Simulation summary

Crystal	Space group	Functional	Specific heat at constant volume at 298 K [J/(g K)]
TiAg$_{2}$BaO$_{4}$	I222	r²SCAN	0.362
KZr$_{2}$(PO$_{4}$)$_{3}$ (potassium zirconium phosphate)	R$\bar{3}$c	r²SCAN	0.592
MnSeO$_{3}$ (manganese selenite)	P2$_{1}$/c	r2SCAN+U	0.534
Mo$_{2}$Y$_{5}$O$_{12}$	Pmn2$_{1}$	r2SCAN+U	0.447
Li$_{2}$Rb$_{2}$SiO$_{4}$	P$\bar{1}$	r²SCAN	0.599
CdCu$_{2}$SiS$_{4}$	I$\bar{4}$2m	r²SCAN	0.445
HgCuAgSiS$_{4}$	I$\bar{4}$	r²SCAN	0.338
V$_{2}$Cs$_{3}$Br$_{9}$	P6$_{3}$/mmc	r2SCAN+U+rVV10	0.277
CoMg$_{2}$F$_{6}$	R3	r2SCAN+U	0.833
HfMgN$_{2}$	R$\bar{3}$m	r²SCAN	0.328
GaScBa$_{2}$S$_{5}$	Cmc2$_{1}$	r2SCAN+rVV10	0.376
gamma-FeO(OH)	Cmc21	r2SCAN+U+rVV10	0.689
Co$_{3}$Cs$_{2}$S$_{4}$	Ibam	r²SCAN	0.365
CoNiMgF$_{6}$	P$\bar{3}$1c	r2SCAN+U	0.729
BeCdSe$_{2}$	Pmc2$_{1}$	r²SCAN	0.319
Ni3Mo2O8(TeO3)	C2/m	r2SCAN+U	0.473